{"compound": "a-Si3N4 (4.3 F nm⁻², 4.3 NH nm⁻²)", "system": "etch step (*N)3SiF + H(g) → (*N)2SiHF + *N• (H• breaking the Si-N back bond, from the Si side), before the step the site Si has bonds of 1.58 (to F) and 1.73, 1.77 and 1.80 Å (to N), of which the 1.80 Å one breaks, 1.16 nm² slab cell", "method": "r²SCAN+rVV10", "remark": "its edge-sharing tetrahedra may be unusually reactive; one patch of a glass that a learned potential made; one site of one small amorphous model; the surface is metastable, as it has a lower form", "ZPE correction to the reaction energy (separated reactants → product) [eV]": 0.21}
{"compound": "Al(OH)2(H2O)–NHAl(OH)2(H2O) + H2O (aqueous Al–N cleavage, AlN cluster model)", "system": "hydrolysis pathway, in pure water, 3 extra water molecules treated explicitly", "method": "DLPNO-CCSD(T)/CBS//B3LYP-D4 plus ωB97M-V/SMD solvation", "remark": "this method missed its lab check; the metal has fewer neighbors than in many solids, so may react far more easily than its film; the metal may hold too few waters; ωB97M-V's barriers on metals are below measured ones; forms with a further bridge, which can be much lower, were left out", "per-bond log10 TST rate (rate in s⁻¹) in water alone at T = 25 °C": 2.3}
{"compound": "reaction AlH3(N(CH3)3)* → AlH2(N(CH3)3)* + H* on Al/Ir-terminated IrAl(110) precovered with 9.8 F per nm²", "system": "lateral cell area: 1.02 nm²", "method": "RPBE//rev-vdW-DF2", "remark": "the layer has a lower arrangement that the search missed; the surface itself rearranges; counts from the reactant's rearranged layer; the top may be too high, as its layer is in a higher form than the reactant's; the search may have missed a lower arrangement of the layer; may include a further rebuilding of the surface", "transition-state energy relative to the gas-phase reactant [eV]": -3.38}
{"compound": "monoclinic HfO2", "space_group": "P21/c", "system": "interstitial As, charge +3, no free-carrier scattering, 1e20 defects/cm³, axes a < b < c", "method": "PBEsol (partly with r²SCAN force constants) + T-matrix and Boltzmann transport", "remark": "the same calculation in r2SCAN missed its lab check on dopants that give free carriers; the defect's scattering is probably a little low; the host's anharmonic force constants fit less well than usual", "a-axis phonon thermal conductivity at room temperature [W m-1 K-1]": 9.56, "lattice contribution to the thermal conductivity along [010] at room temperature [W m-1 K-1]": 10.7, "lattice thermal conductivity κL along c* at room temperature [W m-1 K-1]": 8.30}
{"compound": "Ti2N", "space_group": "P42/mnm, #136", "system": "vacancy-assisted Bi migration, substitutional on the Ti site, paired with V_Ti", "method": "PBEsol on r²SCAN geometries", "remark": "not checked against measurements; the host rearranges differently round the pair and the lone vacancy", "binding energy of the solute–vacancy pair (positive values mean binding) [eV]": 2.80}
{"compound": "amorphous In-Zn-O with In:Zn = 1:2", "system": "Zn atom (bonded to 4 O; 2.51 Å from the defect) at interstitial H (charge +1; as a hydroxyl; nearest metals Zn at 2.4 Å, Zn at 2.5 Å, Zn at 2.5 Å, In at 2.6 Å and Zn at 2.6 Å)", "method": "LAK on r²SCAN geometries", "remark": "such values missed their lab check; a learned potential made the glass", "⁶⁷Zn quadrupolar coupling constant C_Q [MHz]": -20.6}
{"compound": "amorphous In-Zn oxide (In:Zn = 1:3)", "system": "O atom (of a hydroxyl; neighbours Zn at 1.94 Å (which has 4 O), In at 2.07 Å (6 O); H at 1.001 Å; 1.0 Å from the defect) at interstitial H (charge +1; as a hydroxyl; nearest metals Zn at 2.4 Å, Zn at 2.5 Å, In at 2.6 Å, In at 2.9 Å and Zn at 2.9 Å), 1 eV broadening, energy scale calibrated to ZnO's measured peak", "method": "LAK with a full core hole on r²SCAN geometries", "remark": "not checked against measurements; a learned potential made the glass; includes a lasting rearrangement of the glass", "absolute height of the 1st of 2 peaks in the oxygen K-edge absorption spectrum [Mb]": 0.95, "cross section at the 2nd of 2 maxima in the O K-edge NEXAFS [Mb]": 1.21}
{"compound": "reaction ZrCpCl3* + Al* → ZrCpCl2* + AlCl* on Al-terminated D023-ZrAl3(110)", "method": "rev-vdW-DF2", "Zr–Cl distance in the transition state, breaking bond [Å]": 3.39, "transition-state Cl–Al distance for the bond being formed [Å]": 2.74, "ν_imag of the transition state (magnitude, slab frozen) [cm^-1]": 91, "Bader charge on the adsorbate in the transition state (net) [e]": -0.98, "ΔZPE‡ (forward) [eV]": -0.02}
{"compound": "amorphous mixed oxide of indium, gallium and zinc in the atomic proportions 2:1:3", "system": "O atom (bonded to 1 In and 3 Zn; 3.50 Å from the defect) at an O vacancy (charge +2; the missing O was bonded to 2 Ga and 2 Zn; nearest metals Ga at 1.9 Å, Zn at 2.4 Å, Ga at 2.4 Å, Zn at 2.5 Å and Zn at 3.6 Å)", "method": "r2SCAN", "remark": "not checked against measurements; a learned potential made the glass; includes a lasting rearrangement of the glass; without the cell's charged background, about 0.2 eV higher per unit of positive charge; with the core hole its sign may differ", "initial-state O 1s core-level binding energy shift relative to the O average in the defect-free film [eV]": 0.19, "O 1s binding energy shift without final-state effects, relative to the same atom in the absence of the defect [eV]": 0.02}
{"compound": "GaF3(01-12) at its fivefold site", "system": "reaction Ga(C2H5)* + F* + C2H6(g) → Ga(C2H5)2* + HF(g) at a top Ga atom (originally bonded to 5 F), A = 2.01 nm² per surface cell", "method": "ωB97M-V//r²SCAN+rVV10", "remark": "not checked against measurements; a state may be metastable", "ΔE of ligand uptake [eV]": 2.15}
{"compound": "lone Zn adatom at a step of V(110) whose edge runs along a close-packed row", "method": "RPBE", "remark": "the same calculation in r2SCAN+rVV10 missed its lab check on barriers", "ΔEES for the hopping mechanism, ETS(descent) − ETS(terrace) [eV]": 0.433, "EES (exchange), descent saddle relative to terrace saddle [eV]": 0.505}
{"compound": "the reaction SiH3Cl* → SiH2Cl* + H* on Si-terminated PtSi(011) (axes b < a < c) precovered with 6.3 Cl per nm²", "system": "1.58 nm² cell", "method": "rev-vdW-DF2", "remark": "not checked against measurements; the surface itself rearranges", "ΔrE for separately adsorbed species [eV]": -0.03}